Computed values

- Ti grown pseudomorphically on monolayer MoS$_2$, overlayer coverage Θ = 1 monolayer: r2SCAN+rVV10 work function 3.97 eV, shortest distance from the first layer to substrate S 2.34 Å, Bader charge per atom of the first layer 0.87 e, magnitude of the top layer's Hirshfeld spin moment per atom 1.03 μB, top layer's d-band centre relative to the Fermi level 0.73 eV